Relaxed structures from a DFT study of Nb on Si's site at the C core of the 30° Shockley partial in SiC (F-43m)

They can include metastable forms and reference structures, such as a clean host or a free molecule. Learned potentials proposed many of the starting structures, and made any amorphous part.

The defect in the dipole's cell (C288NbSi287, net moment 1 μB), relaxed in r2SCAN:
576
Lattice="16.4965 -15.1155 0.7512 15.6266 15.1155 -0.6638 0 0 12.3218" pbc="T T T"
C 9.608 7.239 -0.28
Si 20.34 5.344 -0.165
C 20.32 7.221 -0.168
Si 11.406 7.858 -0.194
Si 22.09 7.853 -0.222
C 11.425 9.751 -0.17
Si 18.616 2.829 -0.082
C 13.22 4.708 -0.15
C 18.571 4.712 -0.125
Si 15.002 5.335 -0.125
C 14.986 7.222 -0.134
Si 16.767 7.848 -0.127
C 16.771 9.735 -0.1
Si 13.221 10.372 -0.107
Si 18.548 10.359 -0.116
C 18.567 12.245 -0.06
Si 11.652 0.286 0.035
C 13.269 12.262 -0.035
Si 15.068 12.898 -0.013
Si 20.633 -2.186 0.175
C 9.988 -0.452 0.192
C 22.519 -5.327 0.312
C 24.322 -2.757 0.331
Si 9.991 -2.305 0.259
Si 8.25 -4.83 0.382
Si 24.315 -4.677 0.383
C 8.267 -3.014 0.397
C 6.459 -5.401 0.463
Si 4.704 -2.236 0.564
Si 26.15 -2.172 0.653
C 4.717 -0.336 0.695
C 31.682 -0.322 0.849
Si 3.035 0.321 0.76
Si 29.928 0.316 0.9
C 3.23 2.212 0.917
C 26.304 -0.286 0.956
Si 5.05 2.822 0.978
Si 26.524 2.892 1.139
C 5.095 4.717 1.055
C 26.546 4.762 1.172
Si 6.897 5.334 1.183
Si 8.707 7.878 1.235
C 8.775 2.126 1.278
C 24.752 2.347 1.258
C 10.519 4.698 1.316
Si 22.994 5.384 1.29
C 22.983 7.25 1.301
C 7.333 -0.524 1.368
Si 10.558 2.802 1.367
Si 21.271 2.844 1.401
C 15.901 4.708 1.423
C 21.235 4.726 1.366
Si 12.31 5.331 1.373
Si 17.676 5.337 1.415
C 12.302 7.224 1.36
C 17.656 7.22 1.409
Si 14.092 7.85 1.404
Si 19.431 7.846 1.383
C 14.105 9.74 1.433
C 19.427 9.725 1.406
C 23.088 -0.308 1.489
Si 19.601 0.32 1.547
C 14.177 2.191 1.463
C 19.515 2.204 1.463
Si 15.949 2.823 1.467
Si 15.892 10.367 1.451
C 15.932 12.258 1.515
Si 17.717 12.893 1.507
C 12.53 -0.333 1.613
C 17.846 -0.318 1.578
Si 8.983 0.236 1.594
Si 14.281 0.305 1.576
Si 24.728 0.528 1.592
C 14.401 -12.904 1.695
Si 16.184 -12.273 1.674
C 16.231 -10.383 1.732
Si 18.017 -9.754 1.741
Si 16.221 -4.721 1.736
C 16.175 -2.836 1.684
Si 12.612 -2.22 1.707
Si 17.943 -2.203 1.679
Si 12.692 -9.741 1.782
C 12.693 -7.862 1.8
C 18.032 -7.864 1.763
Si 14.466 -7.235 1.766
Si 19.819 -7.236 1.796
C 14.448 -5.351 1.752
C 19.811 -5.345 1.776
Si 10.894 -4.757 1.828
Si 21.597 -4.708 1.824
C 10.867 -2.888 1.8
C 21.557 -2.82 1.76
Si 23.334 -2.157 1.782
C 23.412 -7.875 1.913
Si 9.137 -7.258 1.904
C 9.127 -5.394 1.921
Si 7.351 -2.328 1.888
C 25.22 -5.326 1.96
Si 5.572 -4.772 2.019
Si 27.026 -4.725 2.11
C 5.581 -2.903 2.055
C 27.066 -2.833 2.188
Si 5.773 0.264 2.162
Si 28.884 -2.216 2.265
C 2.179 -0.327 2.291
Si 0.436 0.315 2.335
C 29.03 -0.323 2.419
Si 27.297 0.323 2.506
C 5.978 2.151 2.507
C 27.378 2.223 2.648
C 7.809 4.662 2.749
Si 25.662 5.38 2.736
Si 7.807 2.738 2.756
Si 23.891 2.946 2.827
C 23.877 4.797 2.818
Si 9.603 5.319 2.829
C 9.606 7.228 2.8
C 22.164 2.224 2.941
C 13.217 4.704 2.932
Si 20.342 5.347 2.914
C 14.986 7.222 2.947
C 20.323 7.227 2.911
Si 11.402 7.854 2.887
Si 22.095 7.862 2.858
C 11.42 9.75 2.911
Si 22.224 0.333 3.04
C 11.478 2.179 2.952
C 16.856 2.197 3.019
Si 13.263 2.816 2.981
Si 18.618 2.831 2.997
C 18.573 4.714 2.955
Si 15.001 5.334 2.955
Si 16.768 7.85 2.954
C 16.776 9.738 2.98
Si 13.216 10.371 2.975
Si 18.557 10.364 2.964
C 13.259 12.262 3.049
C 18.596 12.256 3.018
C 15.195 -0.323 3.121
C 20.487 -0.308 3.115
Si 11.588 0.295 3.125
Si 16.947 0.311 3.104
Si 15.057 12.896 3.07
C 17.056 -12.904 3.204
Si 18.851 -12.273 3.216
C 13.517 -2.846 3.245
C 18.855 -2.831 3.244
Si 15.275 -2.208 3.213
C 9.8 -0.354 3.221
Si 13.529 -12.268 3.255
C 13.568 -10.38 3.305
C 18.903 -10.382 3.283
Si 15.347 -9.751 3.281
Si 20.698 -9.76 3.335
C 15.356 -7.863 3.302
C 20.72 -7.862 3.35
Si 17.136 -7.235 3.299
C 11.793 -5.373 3.35
C 17.122 -5.347 3.285
Si 13.556 -4.729 3.295
Si 18.902 -4.718 3.299
Si 9.95 -2.235 3.322
Si 20.629 -2.192 3.26
C 10.034 -7.873 3.417
Si 11.806 -7.246 3.355
Si 22.513 -7.231 3.425
C 22.52 -5.324 3.393
C 24.331 -2.747 3.408
C 6.456 -5.38 3.543
Si 8.222 -4.749 3.467
Si 24.317 -4.674 3.462
C 8.187 -2.838 3.479
Si 4.76 -2.247 3.64
Si 26.18 -2.185 3.731
C 4.923 -0.352 3.745
Si 3.133 0.303 3.822
C 31.652 -0.324 3.938
C 26.42 -0.318 4.049
Si 29.905 0.317 3.992
Si 24.774 0.526 3.957
C 3.254 2.2 3.99
Si 5.066 2.813 4.047
C 5.1 4.712 4.125
Si 26.538 2.899 4.225
C 24.782 2.34 4.344
C 26.552 4.767 4.255
Si 6.903 5.321 4.251
Si 8.706 7.876 4.312
C 8.746 2.125 4.391
C 10.515 4.692 4.4
C 21.234 4.729 4.447
Si 22.993 5.389 4.377
C 12.301 7.222 4.44
C 22.984 7.254 4.381
C 14.183 2.194 4.541
C 19.512 2.206 4.543
Si 10.549 2.794 4.456
Si 15.953 2.825 4.546
Si 21.268 2.847 4.484
C 15.904 4.71 4.503
Si 12.309 5.329 4.455
Si 17.678 5.338 4.495
C 17.658 7.221 4.489
Si 14.092 7.849 4.483
Si 19.432 7.847 4.464
C 14.106 9.739 4.512
C 19.429 9.727 4.489
Si 15.893 10.368 4.53
C 23.197 -0.272 4.595
Si 14.289 0.307 4.636
Si 19.591 0.321 4.637
C 15.935 12.258 4.59
Si 17.721 12.895 4.579
C 12.54 -0.332 4.656
C 17.841 -0.318 4.662
C 14.393 -12.904 4.777
Si 16.177 -12.271 4.756
C 16.228 -10.381 4.813
Si 18.014 -9.75 4.822
C 18.031 -7.86 4.843
Si 14.468 -7.235 4.848
C 14.451 -5.351 4.836
Si 16.222 -4.721 4.818
C 10.864 -2.867 4.841
C 16.176 -2.836 4.767
C 21.573 -2.805 4.839
Si 12.616 -2.218 4.771
Si 17.942 -2.202 4.762
Si 8.929 0.258 4.806
Si 12.696 -9.74 4.864
C 12.696 -7.863 4.884
Si 19.819 -7.231 4.876
C 19.814 -5.338 4.857
Si 10.895 -4.747 4.889
Si 21.602 -4.699 4.903
Si 23.363 -2.138 4.87
C 23.414 -7.882 4.987
Si 9.138 -7.256 4.966
C 9.13 -5.391 4.968
C 25.218 -5.328 5.04
Si 5.574 -4.771 5.11
Si 7.339 -2.302 5.117
Si 27.024 -4.726 5.195
C 5.578 -2.903 5.163
C 27.061 -2.834 5.282
C 2.196 -0.324 5.336
Si 28.877 -2.21 5.354
Si 0.446 0.315 5.392
Si 5.715 0.291 5.381
C 29.005 -0.317 5.523
Si 27.25 0.335 5.607
C 5.952 2.181 5.6
C 7.34 -0.489 5.676
C 27.378 2.228 5.735
Si 7.794 2.766 5.846
C 7.803 4.68 5.83
Si 25.657 5.384 5.816
Si 23.896 2.905 5.896
C 23.881 4.777 5.893
Si 9.602 5.327 5.91
C 9.607 7.233 5.88
Si 22.094 7.859 5.938
C 11.5 2.186 6.03
C 22.161 2.226 6.016
C 13.223 4.711 6.012
C 18.573 4.715 6.036
Si 15.005 5.338 6.035
Si 20.342 5.347 5.995
C 14.988 7.224 6.027
C 20.323 7.226 5.992
Si 11.405 7.855 5.967
Si 16.768 7.851 6.034
C 11.424 9.749 5.991
Si 18.551 10.362 6.044
Si 22.258 0.345 6.102
C 16.855 2.198 6.101
Si 13.274 2.826 6.06
Si 18.619 2.831 6.078
C 16.773 9.737 6.061
Si 13.22 10.371 6.054
C 18.572 12.248 6.099
C 13.269 12.261 6.127
Si 15.068 12.897 6.149
C 9.981 -0.363 6.243
C 15.185 -0.321 6.2
C 20.503 -0.302 6.18
Si 11.675 0.3 6.185
Si 16.942 0.312 6.185
C 17.059 -12.904 6.278
Si 13.528 -12.269 6.34
Si 18.855 -12.274 6.288
C 13.509 -2.841 6.322
C 18.858 -2.829 6.324
Si 15.271 -2.206 6.292
Si 20.633 -2.185 6.336
C 13.569 -10.38 6.388
C 18.904 -10.382 6.356
Si 15.347 -9.751 6.364
Si 20.699 -9.761 6.408
C 15.357 -7.863 6.384
C 20.72 -7.863 6.427
Si 11.802 -7.24 6.433
Si 17.137 -7.234 6.381
C 11.784 -5.363 6.424
C 17.124 -5.346 6.366
Si 13.552 -4.725 6.374
Si 18.904 -4.716 6.38
Si 9.995 -2.256 6.39
C 10.026 -7.857 6.497
Si 22.513 -7.231 6.498
C 22.518 -5.325 6.47
Si 8.256 -4.816 6.538
Si 24.314 -4.676 6.542
C 8.278 -2.994 6.538
C 24.321 -2.757 6.491
C 6.466 -5.392 6.622
Si 4.709 -2.232 6.723
Si 26.15 -2.173 6.813
C 4.739 -0.334 6.839
Si 3.05 0.32 6.915
C 31.683 -0.322 7.013
C 26.304 -0.285 7.117
Si 29.929 0.316 7.062
C 3.232 2.213 7.074
Si 5.05 2.828 7.128
C 5.094 4.723 7.209
Si 26.524 2.892 7.3
C 26.546 4.763 7.334
Si 6.896 5.346 7.324
C 7.374 -0.496 7.422
C 8.782 2.159 7.448
C 24.752 2.347 7.419
Si 8.707 7.882 7.392
Si 10.566 2.817 7.527
C 10.525 4.709 7.477
C 21.236 4.729 7.527
Si 12.315 5.338 7.535
Si 22.996 5.387 7.45
C 12.305 7.229 7.521
C 22.985 7.255 7.461
Si 19.435 7.851 7.543
C 14.184 2.197 7.624
C 19.516 2.206 7.624
Si 15.954 2.827 7.629
Si 21.272 2.846 7.562
C 15.905 4.712 7.584
Si 17.679 5.341 7.576
C 17.66 7.224 7.569
Si 14.094 7.853 7.564
C 14.108 9.743 7.594
C 19.434 9.732 7.566
Si 15.895 10.37 7.612
C 17.847 -0.317 7.74
C 23.088 -0.308 7.65
Si 9.011 0.277 7.685
Si 14.295 0.31 7.729
Si 19.601 0.321 7.709
C 15.936 12.26 7.676
Si 17.723 12.895 7.667
Si 16.184 -12.273 7.835
C 16.175 -2.834 7.846
Si 17.944 -2.202 7.841
C 12.551 -0.326 7.756
Si 24.728 0.529 7.754
C 14.402 -12.904 7.857
C 16.231 -10.383 7.893
Si 18.017 -9.754 7.902
Si 12.692 -9.741 7.943
C 18.032 -7.863 7.924
Si 14.467 -7.234 7.927
C 14.449 -5.35 7.914
C 19.811 -5.344 7.937
Si 16.222 -4.72 7.897
C 10.872 -2.874 7.933
C 21.557 -2.819 7.92
Si 12.62 -2.214 7.86
Si 23.334 -2.156 7.943
C 12.694 -7.862 7.961
Si 19.819 -7.235 7.956
Si 10.897 -4.748 7.976
Si 21.597 -4.707 7.984
Si 7.365 -2.294 8.018
C 23.411 -7.866 8.063
Si 9.137 -7.249 8.064
C 9.128 -5.38 8.08
C 25.22 -5.323 8.119
Si 5.58 -4.761 8.178
C 5.596 -2.889 8.211
Si 27.027 -4.723 8.27
C 27.067 -2.831 8.349
Si 5.811 0.282 8.291
Si 28.885 -2.216 8.426
C 2.194 -0.325 8.45
Si 0.445 0.315 8.495
C 29.03 -0.322 8.58
Si 27.297 0.323 8.667
C 5.981 2.171 8.655
C 27.379 2.224 8.809
Si 7.794 2.81 8.882
C 7.8 4.713 8.887
Si 25.662 5.383 8.896
Si 23.891 2.947 8.988
C 23.877 4.799 8.979
Si 9.605 5.339 8.985
C 9.609 7.242 8.959
Si 11.406 7.862 9.047
Si 22.097 7.867 9.018
C 11.487 2.193 9.11
C 22.164 2.225 9.102
Si 13.27 2.826 9.141
C 13.223 4.713 9.092
C 18.575 4.716 9.116
Si 15.005 5.338 9.116
Si 20.344 5.349 9.075
C 14.99 7.226 9.107
C 20.325 7.23 9.072
Si 16.771 7.853 9.114
C 16.78 9.741 9.141
C 11.422 9.756 9.072
Si 13.219 10.374 9.136
Si 18.561 10.368 9.125
C 9.882 -0.383 9.24
Si 22.224 0.333 9.201
C 16.857 2.198 9.181
Si 18.619 2.832 9.159
C 13.262 12.265 9.21
C 18.604 12.26 9.178
Si 15.059 12.898 9.23
C 15.193 -0.321 9.283
C 20.487 -0.308 9.277
Si 11.623 0.308 9.263
Si 16.946 0.312 9.267
C 17.059 -12.904 9.365
Si 13.53 -12.268 9.416
Si 18.854 -12.274 9.374
C 18.905 -10.382 9.443
Si 15.347 -9.751 9.443
C 17.122 -5.347 9.446
C 13.514 -2.843 9.405
C 18.855 -2.831 9.406
Si 15.274 -2.206 9.374
Si 20.629 -2.192 9.422
C 13.569 -10.379 9.467
Si 20.7 -9.758 9.493
C 15.356 -7.863 9.463
C 20.721 -7.86 9.51
Si 11.805 -7.241 9.514
Si 17.136 -7.234 9.461
C 11.79 -5.366 9.505
Si 13.555 -4.726 9.455
Si 18.902 -4.718 9.461
Si 9.963 -2.239 9.46
C 10.034 -7.869 9.576
Si 22.514 -7.228 9.581
C 22.521 -5.322 9.552
Si 8.221 -4.734 9.628
Si 24.318 -4.672 9.622
C 8.187 -2.803 9.635
C 24.331 -2.746 9.568
C 6.459 -5.373 9.703
Si 4.774 -2.243 9.798
Si 26.18 -2.184 9.891
C 4.962 -0.347 9.899
Si 3.152 0.304 9.981
C 31.656 -0.323 10.096
Si 24.774 0.527 10.118
C 3.26 2.2 10.15
C 26.42 -0.317 10.209
Si 29.907 0.317 10.152
Si 5.068 2.816 10.204
C 5.103 4.715 10.285
Si 26.538 2.9 10.385
C 26.552 4.768 10.415
Si 6.901 5.339 10.407
C 8.716 2.321 10.489
C 24.782 2.341 10.505
Si 22.993 5.389 10.537
C 22.983 7.254 10.541
Si 8.708 7.882 10.473
Si 10.555 2.826 10.608
Si 21.268 2.846 10.645
C 10.527 4.72 10.558
C 21.234 4.728 10.608
Si 12.316 5.342 10.615
C 12.307 7.232 10.601
C 17.657 7.221 10.65
Si 19.431 7.846 10.625
Si 14.095 7.854 10.644
C 14.181 2.194 10.703
C 19.512 2.205 10.705
Si 15.952 2.824 10.708
C 15.903 4.71 10.664
Si 17.678 5.338 10.656
C 14.109 9.743 10.672
C 19.427 9.725 10.651
Si 15.895 10.37 10.69
C 15.937 12.26 10.75
Si 17.725 12.896 10.738
C 12.531 -0.331 10.821
C 17.838 -0.318 10.825
C 23.197 -0.272 10.756
Si 14.284 0.307 10.801
Si 19.589 0.321 10.799
C 14.395 -12.903 10.937
Si 16.18 -12.271 10.916
C 16.173 -2.835 10.929
Si 12.61 -2.218 10.933
Si 17.941 -2.203 10.924
Nb 8.867 0.304 10.913
C 16.23 -10.381 10.974
Si 18.016 -9.75 10.983
Si 12.695 -9.738 11.024
C 12.695 -7.859 11.043
C 18.033 -7.86 11.004
Si 14.467 -7.233 11.009
Si 19.821 -7.232 11.038
C 14.448 -5.349 10.996
C 19.815 -5.339 11.018
Si 10.893 -4.748 11.047
Si 16.221 -4.72 10.979
C 10.858 -2.87 11
C 21.574 -2.806 11.001
Si 23.363 -2.138 11.031
C 23.414 -7.872 11.148
Si 9.136 -7.254 11.125
C 9.127 -5.387 11.127
Si 21.604 -4.7 11.065
C 25.219 -5.323 11.201
Si 5.572 -4.774 11.271
C 5.572 -2.91 11.323
Si 7.33 -2.299 11.309
Si 27.025 -4.723 11.356
C 27.062 -2.832 11.442
Si 28.878 -2.209 11.514
C 2.202 -0.323 11.493
Si 0.449 0.315 11.55
Si 5.712 0.287 11.567
C 29.006 -0.316 11.682
Si 27.251 0.336 11.767
C 5.947 2.186 11.763
C 27.378 2.228 11.895
C 7.275 -0.544 12.039
Si 7.773 2.808 12.007
C 7.799 4.706 12
Si 25.657 5.384 11.976
Si 23.896 2.905 12.056
C 23.881 4.776 12.054
Si 9.606 5.335 12.071
C 11.484 2.179 12.188
C 22.16 2.225 12.177
Si 13.266 2.82 12.22
C 20.503 -0.303 12.34
Si 16.936 0.31 12.348
Si 22.258 0.344 12.263
C 16.852 2.196 12.262
C 17.062 -12.905 12.438
Si 18.858 -12.275 12.45
C 15.176 -0.322 12.366
Si 13.528 -12.268 12.5
C 13.569 -10.379 12.548
C 18.907 -10.383 12.518
Si 15.347 -9.751 12.524
C 15.357 -7.863 12.544
Si 17.137 -7.234 12.541
C 17.123 -5.347 12.526
Si 13.549 -4.725 12.536
Si 18.903 -4.717 12.541
C 13.502 -2.841 12.486
C 18.858 -2.83 12.484
Si 15.266 -2.207 12.455
Si 20.703 -9.764 12.572
C 20.722 -7.865 12.59
Si 11.8 -7.239 12.594
C 11.78 -5.36 12.587
C 10.025 -7.859 12.657
Si 22.514 -7.233 12.664
